Simulation summary

LuAl3O6 in R3 / mBEEF (remark: doubtful) / harmonic average of the effective mass of holes over crystal directions: 2.356 m0
Rb₃WO₃F₃ in R3, no. 146, using the K₃WO₃F₃ cell parameters / r²SCAN / average nearest-neighbor distance: 2.130 Å / average nearest-neighbor distance at the 6-coordinate Rb site: 2.759 Å